With DFT (r2SCAN), we obtain for H at an interstitial site in α-CaF₂ a distance from the H atom to its nearest neighbour, F (charge +1) of 1.12 Å.